Simulation summary

| Crystal | Space group | Case | Functional | Remark | Result |
|---|---|---|---|---|---|
| monoclinic Cu2Al2TeS3 | C2 | - | DFT-r2SCAN | - | lattice thermal conductivity along a at 300 K by the Boltzmann equation in r2SCAN 6.31 W/(m K); lattice thermal conductivity along b at 300 K by the Boltzmann equation in r2SCAN 5.01 W/(m K); lattice thermal conductivity along c at 300 K by the Boltzmann equation in r2SCAN 5.94 W/(m K); free path beyond which half of the heat is carried at 300 K by the Boltzmann equation in r2SCAN 169.3 nm; mean lattice thermal conductivity with one isotope of each element at 300 K by the Boltzmann equation in r2SCAN 5.79 W/(m K); share of the heat-carrying phonons' scattering that is by four-phonon collisions at 300 K by the Boltzmann equation in r2SCAN 12.5 % |
| cubic Sc3ZnO | Pm-3m | - | DFT-r2SCAN | - | formation energy -1.5 eV/atom |
| orthorhombic Ti3GeO8 | C222 | - | Boltzmann equation in r2SCAN+U+rVV10 | - | share of the lattice thermal conductivity that is tunnelling between modes at 300 K by the Boltzmann equation in r2SCAN+U 5.81 %; lattice thermal conductivity in its worst direction at 300 K by the Boltzmann equation in r2SCAN+U 9.99 W/(m K); ratio of the best direction's lattice thermal conductivity to the worst's at 300 K by the Boltzmann equation in r2SCAN+U 1.49; mean width of the phonons, as a share of their frequency, at 300 K by the Boltzmann equation in r2SCAN+U 2.21 %; mean lattice thermal conductivity in r2SCAN+U with dispersion forces at 300 K 13.2 W/(m K) |
| tetragonal Ti2Ni2In | P42/mnm | - | DFT-r2SCAN | - | volume 15 Å³/atom |
| orthorhombic Cs2Te3 | Cmc21 | - | strained cells' stresses (r2SCAN+rVV10) | - | longitudinal modulus, as AMSET was given it 24 GPa |
| NaCl-type LaAs | - | - | G0W0 from HSE06 with spin-orbit coupling | - | inversion energy by G0W0 (negative if inverted) 0.34 eV; margin of the class by G0W0 0.34 eV |
| tetragonal Nb3Cu | P4/nmm | - | DFT-r2SCAN | - | phonon-limited resistivity at 300 K along the best direction 20.84 μΩ cm |
| rhombohedral Mo2O3 | R-3c | temperature: 300 | Boltzmann equation in the hybrid HSE06 | - | mean width of the phonons, as a share of their frequency, at 300 K by the Boltzmann equation in HSE06 0.39 %; share of the lattice thermal conductivity that is tunnelling between modes at 300 K by the Boltzmann equation in HSE06 0.48 % |
| tetragonal Ir2TiAl | I4/mmm | - | DFT-r2SCAN | - | density 13.33 g/cm³; energy above competing phases 73 meV/atom; cohesive energy 6.64 eV/atom; states at Fermi level 0.58 per eV per atom |
| monoclinic Sr2Si3O8 | P21/c | - | r2SCAN0 | - | calculated least direct gap 7.44 eV; density 3.53 g/cm³; energy above competing phases 22 meV/atom |
| monoclinic Ca5Si2N6(11-3) | C2/m | - | DFT-r2SCAN | - | surface energy 1.2 J/m2 |
| Y4C7 | P21/c | - | DFT-r2SCAN | - | density 4.59 g/cm³; energy above competing phases -40 meV/atom; cohesive energy 6.79 eV/atom |
| Nb2AlC MAX phase | P63/mmc | - | r2SCAN, for the best-conducting or the mean polarisation | above a zero of ε1 at 1.44 eV that is too damped to count | energy of the lowest plasmon for the best-conducting or the mean polarisation 19.11 eV |
| tetragonal Cu2PS4 | I-4 | - | DFT-r2SCAN | - | largest atomic moment 0.19 μB; magnetisation 0.07 T; size of the spin polarisation at Fermi level 53 %; lead of parallel spins over the best other order 7 meV per magnetic atom |
| rhombohedral Sb4TeSe2 | R-3m | - | r2SCAN+D4 | - | bulk modulus 34 GPa |
| hexagonal RbY3S4(0001) | P63/mmc | - | DFT-r2SCAN | - | work function 2.0 eV |